Simulation summary

| Compound | Symmetry | Functional | Average interband dielectric loss factor ε″ over the 800–2500 nm band |
|---|---|---|---|
| orthorhombic Ru$_3$La$_2$Ge$_5$ | Ibam | DFT-r2SCAN | 29 |
| monoclinic Au$_2$AgCu$_2$Pd$_2$ | C2/m | DFT-r2SCAN | 29 |
| hexagonal Rh$_6$ScSi$_4$ | P-6m2 | DFT-r2SCAN | 34 |
| tetragonal Sn$_2$Pd$_8$Te | I4/mmm | DFT-r2SCAN | 40 |